Computed values

antipolar Pbca HfO2 (100) slab in vacuum (6 cation layers), Miller indices referred to a 10.0 × 5.2 × 5.0 Å cell, under -3% biaxial strain, clean surfaces by r2SCAN+rVV10 (remark: not checked against measurements; it may have no barrier to the lower form; only metastable) => cation layer 1 effective coordination number (layers numbered from the higher-vacuum-level side) 4.9, cation layer 2 effective coordination number (layers numbered from the higher-vacuum-level side) 5.7, cation layer 3 effective coordination number (layers numbered from the higher-vacuum-level side) 6.9, cation layer 4 effective coordination number (layers numbered from the higher-vacuum-level side) 6.9, cation layer 5 effective coordination number (layers numbered from the higher-vacuum-level side) 6.0, cation layer 6 effective coordination number (layers numbered from the higher-vacuum-level side) 5.1
antipolar Pbca Hf0.5Zr0.5O2 (211) slab in vacuum (5 cation layers), indexed using lattice parameters 10.0, 5.2 and 5.1 Å, alternating planes of hafnium and zirconium, uptake of 3 HF per 90 Å² cell on each face by r2SCAN+rVV10 (remark: not checked against measurements; sensitive to the arrangement of H) => cation layer 1 effective coordination number (layers numbered from the higher-vacuum-level side) 6.3, cation layer 2 effective coordination number (layers numbered from the higher-vacuum-level side) 6.8, cation layer 3 effective coordination number (layers numbered from the higher-vacuum-level side) 6.9, cation layer 4 effective coordination number (layers numbered from the higher-vacuum-level side) 6.8, cation layer 5 effective coordination number (layers numbered from the higher-vacuum-level side) 6.4
(010)-oriented freestanding β-Ga2O3 (C2/m) film 10 cation layers thick, 2 adsorbed H2O per face per 69 Å² surface unit cell, indices based on a 12.2 × 3.0 × 5.8 Å unit cell by r2SCAN+rVV10 (remark: not checked against measurements; sensitive to the arrangement of H) => cation layer 1 effective coordination number (layers numbered from the higher-vacuum-level side) 3.9, cation layer 2 effective coordination number (layers numbered from the higher-vacuum-level side) 4.4, cation layer 3 effective coordination number (layers numbered from the higher-vacuum-level side) 4.9, cation layer 4 effective coordination number (layers numbered from the higher-vacuum-level side) 4.9, cation layer 5 effective coordination number (layers numbered from the higher-vacuum-level side) 4.9, cation layer 6 effective coordination number (layers numbered from the higher-vacuum-level side) 4.9
free-standing ZrO2 slab (parent phase: polar orthorhombic Pca21, orientation: (100), cation layers: 6), c is the polar axis, 3 O exchanged for 2 N, 1× per 26 Å² on each surface by r2SCAN+rVV10 (remark: not checked against measurements) => effective coordination number (ECoN) of cation layer 1, counted from the surface (average of the two surfaces) 4.9, effective coordination number (ECoN) of cation layer 2, counted from the surface (average of the two surfaces) 6.0, effective coordination number (ECoN) of cation layer 3, counted from the surface (average of the two surfaces) 6.8